Calculated properties

[LAK on r2SCAN geometries] amorphous InGaZnO₄ (a-InGaZnO₄), O atom (bonded to 2 In, 1 Ga and 1 Zn; 2.80 Å from the defect) at interstitial H (charge -1; as H on metal; nearest metals In at 1.9 Å, In at 1.9 Å, Ga at 2.8 Å, Ga at 2.8 Å and Zn at 3.2 Å) (remark: such values missed their lab check; a learned potential made the glass; usually not the lowest form at this charge; includes a lasting rearrangement of the glass): quadrupole coupling C_Q of ¹⁷O = -2.14 MHz